the second transition state in the aqueous cleavage of the Si-Ge bond of SiH2(GeH3)-GeH3 (a cluster model of SiGe) by HF2⁻, no further explicit waters, etchant at 1 mol/L, associative path; at this point: Si-Ge breaks / ωB97M-V/SMD//B3LYP-D4 / WBI(Si–Ge_leaving) 0.49 / partial charge on the central Si from IAO population analysis 0.77 e / partial charge on the leaving germanium from intrinsic atomic orbital analysis -0.20 e
an isolated pair of neutral La and Pb atoms, lowest electronic state found, relative to the separate atoms / scalar-relativistic r2SCAN (remark: not checked against measurements) / potential energy of interaction with the atoms 0.4 Å apart 9612.5 eV / potential energy of interaction with the atoms 0.45 Å apart 6765.7 eV / potential energy of interaction with the atoms 0.5 Å apart 4914.4 eV / potential energy of interaction with the atoms 0.6 Å apart 2706.8 eV / potential energy of interaction with the atoms 0.7 Å apart 1568.8 eV / potential energy of interaction with the atoms 0.8 Å apart 959.8 eV
α-cristobalite SiO2(101) with 4.9 single silanols per nm², reaction Ta-O-H* + GaMe3 → Ta-O-GaMe2* + CH4 (next cycle's ligand exchange; following O-H* + TaCl5 → O-TaCl4* + HCl and then O-TaCl4* + H2O → O-TaCl3(OH)* + HCl and then O-TaCl3(OH)* + H2O → O-TaCl2(OH)2* + HCl and then O-TaCl2(OH)2* + H2O → O-TaCl(OH)3* + HCl and then O-TaCl(OH)3* + H2O → O-Ta(OH)4* + HCl; the grafted Ta is bonded to one O and one OH of the surface), 1.63 nm² cell / HSE06-D3(BJ)//r2SCAN+rVV10 (remark: r2SCAN+rVV10 missed its lab check on barriers; other bonds change too) / barrier height ΔE‡ referenced to the adsorbed reactant state 0.77 eV / TS energy relative to isolated reactants -0.21 eV / backward activation energy from the adsorbed product complex 1.68 eV
surface reaction cyclo[CH$_2$CH$_2$CH$_2$CHCH](ads) → cyclo[CH$_2$CH$_2$CHCHCH](ads) + H(ads) on Ir(100) / optB88-vdW//rev-vdW-DF2 (remark: not checked against measurements) / reaction energy with each species adsorbed separately -0.39 eV
freestanding (101)-oriented tetragonal HfO$_2$ (P42/nmc) thin film with a thickness of 6 cation layers, indexed with a = 3.6 Å, b = 3.6 Å, c = 5.2 Å, no adsorbates, Dy-doped in the second cation layer, 2 Dy on Hf sites and 1 O vacancy per 45 Å² cell / r2SCAN+rVV10 (remark: not checked against measurements; the doped film is only metastable) / mean change on doping in the bond vectors of cation layer 1, counted from the face near the dopants 0.52 Å / mean change on doping in the bond vectors of cation layer 2, counted from the face near the dopants 0.32 Å / mean change on doping in the bond vectors of cation layer 3, counted from the face near the dopants 0.11 Å / mean change on doping in the bond vectors of cation layer 4, counted from the face near the dopants 0.06 Å / mean change on doping in the bond vectors of cation layer 5, counted from the face near the dopants 0.03 Å / mean change on doping in the bond vectors of cation layer 6, counted from the face near the dopants 0.02 Å
In-Ga-O in the amorphous phase (In:Ga at. ratio 1:1), In atom (with a share of the trapped electrons; neighbours O at 2.07, 2.14, 2.15 and 2.61 Å; nearest metal Ga at 2.65 Å; 1.69 Å from the defect) at an O vacancy with one H 3.2 Å away (charge -1; as H on metal; the missing O was bonded to 1 In and 2 Ga; the metals nearest to the vacant site are In at 1.7 Å, Ga at 1.7 Å, Ga at 2.2 Å, Ga at 2.6 Å and Ga at 3.5 Å) / r²SCAN (remark: not checked against measurements; a learned potential made the glass; metals trap two of the electrons, and in HSE06 such forms are almost never as stable as charge +1; includes a lasting rearrangement of the glass; without the cell's charged background, about 0.2 eV higher per unit of positive charge; with the core hole its sign may differ) / In 1s XPS binding energy shift (initial-state approximation) referenced to the mean of all In sites in the defect-free film 0.14 eV / In 1s binding energy shift in the initial-state approximation, relative to the same atom without the defect 0.11 eV
thermal Ru ALD on Ru(0001) with Ru(hfac)2(CO)$_2$ as the precursor and SiH(CH$_3$)$_3$ as the co-reactant, doses: 10 Pa for 2 s then 100 Pa for 10 s, with 5 s purges, hfac: hexafluoroacetylacetonate / a mean-field microkinetic model on RPBE//rev-vdW-DF2 (worse than guessing on published processes) (remark: this model missed its lab check; the model has no sink for the precursor's carbon, so any that stays limits growth; no growth of Ru, with solid C favoured; that may be false, as this functional puts deposition too far uphill) / net Ru growth per cycle at 100 °C 0.00 atoms/nm² / net Ru growth per cycle at 200 °C 0.00 atoms/nm² / net Ru growth per cycle at 300 °C 0.00 atoms/nm² / net Ru growth per cycle at 400 °C 0.00 atoms/nm²
H$_2$* → 2 H* on Al/Rh-terminated RhAl(110) with 4.9 I atoms per nm² preadsorbed, cell cross-section 1.01 nm^2 / r2SCAN+rVV10//rev-vdW-DF2 (remark: not checked against measurements) / reaction energy with each species adsorbed separately -0.66 eV
gaseous NbCl4(NHtBu), name: (tert-butylamido)tetrachloroniobium / binary-encounter-Bethe (BEB) theory on Hartree-Fock orbitals with an ωB97M-V threshold (remark: not checked against measurements) / maximum total electron-impact ionization cross section 27.6 Å² / electron energy at which the ionization cross section peaks 75 eV
the aqueous cleavage of the Ge-O bond of Ge(OH)F2-OSiH3 (a cluster model of SiGe's oxide) by OH⁻, 3 further explicit waters, etchant at 1 mol/L, associative path / r2SCAN-D4/SMD//B3LYP-D4 (remark: this method missed its lab check) / activation free energy at 25 °C (largest rise from the reactants or any earlier minimum) 41.8 kJ mol⁻¹ / decadic logarithm of the Eyring–Polanyi rate per bond in s⁻¹ at 25 °C with etchant at 1 mol dm⁻³ 5.5
θ-TaN(0001), with a full layer of NH in the places of the next N, band of the antisymmetric Ta-N stretch of NH bonded to three Ta (the lower in wavenumber of 2 such; 17 modes per cell), supercell cross-section 0.9 nm² / rev-vdW-DF2 (remark: not checked against measurements; an idealized termination; less sure, as it couples to atoms that were held) / IR intensity per cell with the field normal to the surface 0.0 km/mol
Ge dangling bond back-bonded to three Ge atoms near the Al$_2$O$_3$/Ge(001) interface, 0.7 Å into the Ge from interface 1, the upper (001) face of Ge against Al2O3, total charge 0, reaction: Ge-H → H in one of that atom's back bonds / HISS + transition-state theory with a kT/h prefactor (remark: one path at one site in one model; a route with other bond changes is lower; not checked against measurements) / log10 of the ZPE-corrected forward rate constant in s⁻¹ at 125 °C -2.9 / log10 of the ZPE-corrected forward rate constant in s⁻¹ at 400 °C 3.8 / base-10 logarithm of the reverse rate constant (s⁻¹) including zero-point energy at 125 °C 6.1 / base-10 logarithm of the reverse rate constant (s⁻¹) including zero-point energy at 400 °C 9.1
atomic N on the stepped Mo(321) surface, 10.8 N/nm² adlayer (6 per cell), weakest-bound atom in its most stable position, in the presence of the other adatoms / rev-vdW-DF2 / greatest distance moved by a host atom under the combined influence of the cell's N atoms 1.09 Å / substrate deformation energy per supercell caused by all its N atoms 4.87 eV
Si-rich a-SiN:H with 13 at.% H (Si$_{52}$N$_{56}$H$_{16}$ model), reaction Si-N + HCl → Si-Cl + H-N of one molecule with one Si-N bond, lowest among the bonds of this kind examined / PBE0-D3(BJ) on r2SCAN+rVV10 geometries (remark: the same calculation in r2SCAN+rVV10 missed its lab check on reaction energies; the glass is a bond-switching model) / E(product) − E(empty glass) − E(free molecule) -1.14 eV
gaseous V(NMe2)2, name: bis(dimethylamido)vanadium / CCSD(T)//ωB97X-D3(BJ) (remark: not checked against measurements; a ground state's spin is unsure) / EA_ad 0.30 eV / vertical detachment energy of the anion 0.88 eV
reaction CH3OH* → CH3* + OH* on Rh(111) precovered with 1.9 (MeCp) per nm², cell cross-section 1.57 nm^2 / rev-vdW-DF2 (remark: this method missed its lab check on clean surfaces' barriers; it binds differently on the clean surface; the clean surface's cell may differ in width) / TS energy shift, covered minus clean surface, gas-referenced 0.27 eV
2H-MoS$_2$, titanium substituting for molybdenum (TiMo), 2H polytype, at the measured lattice, charge 0, atom: Ti with 6 S at 2.40 to 2.41 Å, part of the defect / r2SCAN ΔSCF (remark: such values missed their lab check, which had only other elements) / Ti 2p BE shift due to initial-state effects, relative to the Ti-on-Mo defect at q = -2 0.93 eV
In-Zn-O in the amorphous phase (In:Zn at. ratio 1:1), O atom (neighbours Zn at 1.85 Å (which has 3 O), Zn at 2.01 Å (4 O), Zn at 2.07 Å (4 O), In at 2.09 Å (5 O); 3.67 Å from the defect) at an O vacancy (charge +2; the missing O was bonded to 1 In and 2 Zn; nearest metals Zn at 2.0 Å, In at 2.1 Å, Zn at 2.4 Å, Zn at 3.4 Å and Zn at 3.4 Å) / LAK with a full core hole on r2SCAN geometries (remark: such values missed their lab check; a learned potential made the glass; includes a lasting rearrangement of the glass) / E$_{onset}$(with defect) − E$_{onset}$(without defect) for the same atom's O K-edge absorption -0.37 eV / centre-of-gravity shift of the O K-edge absorption spectrum with respect to the same atom in the defect-free cell 0.06 eV
vacant O site near the interface of SiO$_2$ on the (001) surface of Si$_{0.5}$Ge$_{0.5}$ strained to Si, 5.7 Å into the amorphous SiO2 from interface 1, total charge 0, reaction: Si-Si + HF → Si-F + H-Si / r2SCAN+rVV10 + transition-state theory with a kT/h prefactor (remark: one path at one site in one model; the reactants have a lower arrangement; not checked against measurements) / log10 of the ZPE-corrected forward rate constant in s⁻¹ at 125 °C -0.8 / log10 of the ZPE-corrected forward rate constant in s⁻¹ at 400 °C 5.0
asymmetric 48.9° grain boundary (1 -4 0)/(-10 -2 7) (Σ51) in fluorite PtAl2 / PBEsol + spin-orbit coupling + Landauer transport (remark: the same calculation in r2SCAN missed its lab check on pure metals' clean boundaries) / specific resistance 1.10 fΩ m² / average electron reflection coefficient, incident from the (1 -4 0) grain 48.8 % / average electron reflection coefficient, incident from the (-10 -2 7) grain 48.6 % / Landauer conductance per unit cross-sectional area 0.4435 ×10¹⁵ S/m²
reaction [Rh(H$_2$O)$_6$]³⁺ + C$_2$H$_7$NO ⇌ [Rh(C$_2$H$_7$NO)(H$_2$O)$_4$]³⁺ + 2 H$_2$O in aqueous solution, ligand, in any protonation state: ethanolamine / r2SCAN-D4/SMD//B3LYP-D4 with 12 explicit outer waters (remark: the same calculation in ωB97M-V/SMD missed its lab check; the method's mean absolute error on like measurements is 2.9 log units) / binding constant expressed as log10 K at 25 °C 13.9
the gas-phase oxidative addition Ru(tmm)(CO)2 + GeH4 → RuH(GeH3)(tmm)(CO)2, tmm: trimethylenemethane / ωB97M-V//ωB97X-D3(BJ) (remark: this method missed its lab check on transition metals' reaction enthalpies; a species has a lower, rearranged form; the bond is only partly broken in the product) / enthalpy of reaction at 298 K -108.6 kJ mol⁻¹ / Gibbs free energy of reaction at 100 °C and 1 bar -54.2 kJ mol⁻¹ / Gibbs free energy of reaction at 200 °C and 1 bar -39.2 kJ mol⁻¹ / Gibbs free energy of reaction at 300 °C and 1 bar -24.3 kJ mol⁻¹ / Gibbs free energy of reaction at 400 °C and 1 bar -9.5 kJ mol⁻¹
amorphous SiO$_2$/amorphous InGaZnO$_4$ heterostructure, O atom (bonded to 1 Zn at 1.96 Å and 2 In at 2.09 to 2.11 Å; 1.5 Å from the defect's centre; 2.3 Å into the amorphous InGaZnO4 from the interface) at a Ga vacancy with added H (charge -2; 3.0 Å into the amorphous InGaZnO4 from the interface) in a stack / r2SCAN ΔSCF on HSE06 geometries (remark: atoms' shifts narrowly missed their lab check; one small model of the interface; includes a wider rearrangement of the stack) / E$_B$(O 1s, with defect) − E$_B$(O 1s, same atom without defect) -0.35 eV
RuCp2 adsorbed on GaAs(110), with one OH on each top Ga and one H on each top As, molecular adsorption, coverage 0.74 nm⁻² / HSE06-D3//r2SCAN+rVV10 (remark: not checked against measurements; the surface is metastable, as it has a lower form) / adsorption energy E$_{ads}$ (negative = exothermic) -0.70 eV
bilayer MgBr$_2$ in antiparallel alignment as it slides from the AbC AcB to the AbC BaC configuration, site order: bottom to top, uppercase = anion / LDA (remark: not checked against measurements) / shear DW energy (FK model) 0.405 eV/nm / tensile domain wall energy (Frenkel-Kontorova model) 0.663 eV/nm / domain wall (DW) width (tensile type, Frenkel-Kontorova estimate) 5.84 nm
β-ZrF$_4$(100) + 1 ZrF$_4$ unit, ligand transfer F* + SiCl4 → Cl* + SiFCl3, which hands Cl to the added Zr atom (originally bonded to 6 F; already with 2 Cl in place of as many F), 1.54 nm^2 surface supercell / r2SCAN+rVV10 (remark: this method missed its lab check on barriers) / intrinsic barrier from the adsorbed state 0.78 eV / transition state energy with respect to the separated reactants 0.18 eV / backward barrier from the adsorbed product state 0.33 eV
clean m-ZrO$_2$(-111), etch step *OH + *OH → *O + H2O(g) (H2O forming from OH and a neighbouring OH; once the site has reacted with 2 HCl), 1.33 nm^2 surface supercell / HSE06-D3(BJ)//r2SCAN+rVV10 (remark: not checked against measurements; other bonds change too; the initial surface may have a lower form) / ΔE$_r$ to the separated products at the best site found 1.39 eV
ZnF2(110), reaction Zn* + 2 F* + 2 PEt3(g) → Zn vacancy + ZnF2(PEt3)2(g) at a top Zn atom (originally bonded to 5 F), 1.65 nm² cell / RPBE//r2SCAN+rVV10 (remark: not checked against measurements) / overall energy of reaction per atom etched 0.62 eV
gas-phase protolysis Ru(acac)3 + HI → Ru(acac)2I + Hacac, Hacac: acetylacetone (enol), acac: acetylacetonate / ωB97X-D3(BJ) / Ru–O bond distance (reacting bond, first reactant) 2.00 Å / MBO(Ru–O) for the reacting bond in the first reactant 1.09 / Hirshfeld charge q_Ru in reactant 1 0.57 e / H–I interatomic distance for the bond undergoing reaction in the second reactant 1.61 Å / Mayer's bond order for the reacting hydrogen-iodine bond in the second-listed reactant 0.99
o-HfO$_2$ (space group Pca2$_1$, orthorhombic), silicon–carbon defect pair (SiHf–CO), charge +4, at a 4-fold site of O, C1 symmetry, atom: the defect's C, with 2 O and 1 Si as neighbours / r²SCAN / on-site force constant along the stiffest axis (all other atoms fixed) 64.7 eV/Å² / on-site IFC (intermediate axis, other atoms fixed) 60.0 eV/Å² / minimum principal value of the onsite force-constant tensor Φ$_{ii}$ (all other atoms clamped) 15.6 eV/Å²
amorphous In-Zn oxide (In:Zn = 1:5), O atom (bonded to 1 In and 2 Zn; 3.75 Å from the defect) at an O vacancy (charge 0; the missing O was bonded to 4 Zn; nearest metals Zn at 1.7 Å, Zn at 1.7 Å, Zn at 1.8 Å, Zn at 2.4 Å and Zn at 3.2 Å) / r²SCAN (remark: not checked against measurements; a learned potential made the glass; with the core hole its sign may differ) / O 1s XPS binding energy shift (initial-state approximation) referenced to the mean of all O sites in the defect-free film -0.33 eV / O 1s binding energy shift in the initial-state approximation, relative to the same atom without the defect -0.04 eV
crystalline InGaZnO$_4$ (R3m) at a substitutional Y doping level of 1.4×10²¹/cm³ (In-site fraction 11.1%), crystalline, Ga and Zn in distinct layers, ordered neutral dopants, lattice constants fixed at pristine r2SCAN values, SOC neglected / r²SCAN (remark: not checked against measurements) / valence-band shift ΔE$_v$ relative to the undoped crystal, aligned at the host cores -0.008 eV / remaining spectral weight at the top of the valence band 99 % / fraction of the valence band edge state on yttrium 0.1 % / energy shift of the bottom of the conduction band on doping, with the cores of the host atoms lined up 0.139 eV / spectral weight retained by the conduction band edge 95 % / percentage contribution of yttrium to the conduction band minimum (CBM) 0.9 %